Simulation summary

[MACE-MPA-0 (machine-learned potential)] CrTaNb4N6 (P3m1): incompressibility = 321 GPa
[SevenNet-0 (machine-learned potential)] ordered ZnS0.5Se0.5 (P3m1, no. 156), -3.6% biaxial strain in the (0001) plane, other dimensions held: ΔE vs. the undeformed cell = 28.35 meV per atom, mean in-plane stress σ∥ (positive = tensile) = -6.196 GPa
[hybrid DFT (HSE06)] B1 Li1 Se2 (P3m1, no. 156): calculated band gap = 0.82 eV
[DFT (LDA)] B2 nickel monoaluminide (Pm-3m, no. 221), on the lattice of RuAl (remark: doubtful): mean magnitude of the group velocity on the Fermi surface = 6.828 10⁵ m/s
[DFT (PBEsol)] L10 NiFe (P4/mmm), +1.5% biaxial strain in the (100) plane: lowest optical-branch frequency at the BZ center (negative for an imaginary mode) = 200.3 cm^-1
[DFT (PBE)] beta-dipotassium carbonate, +1% uniaxial strain along [010]: ΔE vs. the undeformed cell = 0.337 meV per atom, axial stress under uniaxial loading (tensile positive) = 0.507 GPa
[HSE06@PBE] cubic barium chloride, -1.5% uniaxial strain along [001]: calculated Eg^dir = 6.838 eV
[rigid-ion Morse (force field)] Ca1 O4 Zn3 (Amm2, no. 38) (remark: without LO-TO splitting): highest phonon wavenumber at q = 0 (without LO–TO splitting) = 714 cm^-1
[SevenNet-0 (machine-learned potential)] LuIn2Ga (P4/mmm): lowest optical-branch frequency at the BZ center (negative for an imaginary mode) = 55.53 cm^-1
[DFT (r2SCAN)] B1 sodium bromide, at 3 GPa: mh* (harmonic average over directions) = 0.928 m0, melting point = 1493 K [measured: NaBr (NaCl type, Fm-3m) at ambient pressure: melting point = 747 °C]
[PBE+D3] rock-salt NaCl (Fm-3m), +1.5% uniaxial strain along [111]: ΔE vs. the undeformed cell = 0.471 meV per atom, axial stress under uniaxial loading (tensile positive) = 0.487 GPa
[AM05] Ba1 Mg2 P2 (P-3m1, no. 164), +2.4% biaxial strain in the (10-10) plane, other dimensions held: ΔE vs. the undeformed cell = 11.19 meV per atom, mean in-plane stress σ∥ (positive = tensile) = 2.820 GPa
[DFT (PBEsol)] Cu6 Se8 Ta1 V1 (P-4m2, no. 115), -2% biaxial strain in the (001) plane: out-of-plane strain ε⊥ for the (001) orientation = 0.945 %
[MACE-MPA-0 (machine-learned potential)] N5 V1 W4 (I4/m, no. 87): cell volume per atom = 10.1 Å³ per atom
[MACE-MPA-0 (machine-learned potential)] Ba2 Nb1 O6 Sn1 (P4/mmm, no. 123): ΔHf = -2.62 eV/atom
[SevenNet-l3i5 (machine-learned potential)] ordered Hf0.5Zr0.5O2 (Cmmm, no. 65), -3% biaxial strain in the (001) plane: ΔE vs. the undeformed cell = 24.45 meV per atom, mean in-plane stress σ∥ (positive = tensile) = -10.22 GPa
[AM05] Al1 In1 O3 (R3m, no. 160) (remark: without LO-TO splitting): highest phonon wavenumber at q = 0 (without LO–TO splitting) = 649 cm^-1
[DFT (PBE)] beta-pyrochlore CsOs2O6: lattice parameter a = 10.28 Å, mass per unit volume = 7.454 g/cc, mean nearest-neighbour distance = 2.073 Å, minimum distance from Cs to its nearest neighbors = 3.197 Å, first-shell Cs bond distance (max.) = 3.198 Å [measured: a = 10.149 Å (β-pyrochlore)]
[DFT (PBE)] Ir2 Si2 Zn1 (P-3m1, no. 164), +1% biaxial strain in the (0001) plane: lattice parameter a = 4.048 Å, mass per unit volume = 11.15 g/cc, mean nearest-neighbour distance = 2.420 Å, minimum distance from Ir to its nearest neighbors = 2.383 Å, first-shell Ir bond distance (max.) = 2.569 Å
[DFT (r2SCAN)] calcite-type gallium borate: calculated band gap = 4.50 eV
[PET-OMat-S (machine-learned potential)] Nb1 Si2 V1 (Cmmm, no. 65): cell volume per atom = 14.6 Å³ per atom
[DFT (PBE)] ordered In1.5Ga0.5S3 (R3, no. 146), +1.5% uniaxial strain along [11-20]: lattice parameter a = 6.541 Å, c = 17.55 Å, mass per unit volume = 4.595 g/cc, mean nearest-neighbour distance = 2.523 Å, minimum distance from Ga to its nearest neighbors = 2.435 Å, first-shell Ga bond distance (max.) = 2.618 Å
[DFT (LDA)] Mo1 S4 Zr1 (P-6m2, no. 187), on the lattice of ZrMoSe4 (remark: doubtful): DOS within ~0.2 eV of EF = 0.211 states/eV per atom
[RPBE] fluorite-type magnesium fluoride (Fm-3m, no. 225): calculated Eg^dir = 6.787 eV [measured: MgF2 (P42/mnm): band gap = 12.2 eV]